Computed values

crystal, symmetry, case, experimental value, theory, remark, result
wurtzite BeSe, -, "+3% shear, axes [1-100] and [11-20]", unstrained BeSe (F-43m): band gap 4.0 eV, GW (G0W0@r2SCAN), -, theoretical band gap 4.44 eV
CsRbO, F-43m, -, -, GGA-PBEsol, -, directionally averaged hole effective mass (harmonic mean) 2.344 mₑ; shear modulus (VRH average) 6.31 GPa; Young's modulus (Voigt–Reuss–Hill average) 17.54 GPa; elastic tensor component C11 64.85 GPa; elastic tensor component C12 7.24 GPa
NiPtAu2, P2/m, -, -, EAM (force field), -, highest Γ-point phonon frequency of the simulation cell 186.2 cm⁻¹; formation energy referenced to the R-3m phases of PtAu and NiAu -15.14 meV/atom
sinoite (Si2N2O), -, "+1.12% shear, axes [001] and [100]", -, r²SCAN, -, theoretical band gap 5.61 eV
Ni2In-type CaF2, -, -, -, sX-LDA, doubtful: it includes the strain energy of another functional's geometry, total energy relative to the CaF₂-type structure 204.4 meV/atom
α-AgGaO2, -, "uniaxial strain ∥ [0001]: -3%, transverse dimensions constant", -, PET-MAD-S 1.6 (machine-learned potential), -, "total energy per atom referenced to zero strain 14.83 meV/atom; uniaxial stress (+ tensile, − compressive) -13.73 GPa"
Ag2ZnSiS2Se2, C2, -, -, r²SCAN, without LO-TO splitting, maximum zone-center phonon frequency (no LO-TO splitting) 492 cm⁻¹
Y2NiZn, Fm-3m, -, -, r²SCAN, -, N(E) within ~0.2 eV of EF 0.585 states/eV per atom; average electron speed at the Fermi level 4.540 10⁵ m/s; intraband plasma frequency ωp (isotropic average) 4.168 eV; ρ0λ averaged over transport directions 14.64 10⁻¹⁶ Ω m²
Mg2Ti2Pd, I4/mmm, -, -, HISS, -, theoretical band gap 0.00 eV
Co2InB2, Cmmm, -, -, PET-OMat-S (machine-learned potential), -, K0 164 GPa
Ni6Zn2N, P4/mmm, -, -, r²SCAN, -, N(E) within ~0.2 eV of EF 0.680 states/eV per atom
SrLaCo2N2, P-4m2, -, -, HSE, "doubtful: a missing or small moment may come from starting with too little spin, or none", lowest zone-center optical phonon frequency (negative if imaginary) 96.62 cm⁻¹